Calculated properties

We ran DFT-r2SCAN on TlCrO<sub>3</sub> (space group Pnma, #62) and found that its stabilization energy of the most stable spin configuration found, collinear or not, relative to the trial's own configuration is 0.0 meV per magnetic atom, its noncollinear stabilization energy with the crystal structure held fixed is 0.0 meV per magnetic atom, its stabilisation energy of non-collinear magnetic order with respect to the lowest-energy collinear order is 0.0 meV per magnetic atom, its E(lowest coplanar or collinear) − E(noncoplanar) is 0.0 meV per magnetic atom, its energy gain of the most stable spin configuration, collinear or otherwise, over ferromagnetic alignment is 30 meV per magnetic atom and its μ₀M (noncollinearity allowed) is 0.00 T.

We ran r2SCAN+U on Ruddlesden-Popper Sr<sub>3</sub>Fe<sub>2</sub>O<sub>6</sub> and found that its stabilization energy of the most stable spin configuration found, collinear or not, relative to the trial's own configuration is 0.0 meV per magnetic atom, its noncollinear stabilization energy with the crystal structure held fixed is 0.0 meV per magnetic atom, its stabilisation energy of non-collinear magnetic order with respect to the lowest-energy collinear order is 0.0 meV per magnetic atom, its E(lowest coplanar or collinear) − E(noncoplanar) is 0.0 meV per magnetic atom, its energy gain of the most stable spin configuration, collinear or otherwise, over ferromagnetic alignment is 203 meV per magnetic atom and its μ₀M (noncollinearity allowed) is 0.00 T.

When Fe<sub>3</sub>O<sub>2</sub>(O<sub>2</sub>)<sub>3</sub> (space group R-3m, #166) is calculated with r2SCAN+U, the stabilization energy of the most stable spin configuration found, collinear or not, relative to the trial's own configuration is 5.6 meV per magnetic atom, the noncollinear stabilization energy with the crystal structure held fixed is 12.5 meV per magnetic atom, the spin-spin angle θ<sub>ij</sub> of the nearest noncollinear pair is 119 °, the stabilisation energy of non-collinear magnetic order with respect to the lowest-energy collinear order is 5.6 meV per magnetic atom, the E(lowest coplanar or collinear) − E(noncoplanar) is 0.0 meV per magnetic atom and the energy gain of the most stable spin configuration, collinear or otherwise, over ferromagnetic alignment is 174 meV per magnetic atom.

When CaMoO<sub>3</sub> (space group Pnma, #62) is calculated with r2SCAN+U, the stabilization energy of the most stable spin configuration found, collinear or not, relative to the trial's own configuration is 0.0 meV per magnetic atom, the noncollinear stabilization energy with the crystal structure held fixed is 0.0 meV per magnetic atom, the stabilisation energy of non-collinear magnetic order with respect to the lowest-energy collinear order is 0.0 meV per magnetic atom, the E(lowest coplanar or collinear) − E(noncoplanar) is 0.0 meV per magnetic atom, the energy gain of the most stable spin configuration, collinear or otherwise, over ferromagnetic alignment is 62.4 meV per magnetic atom and the μ₀M (noncollinearity allowed) is 0.00 T.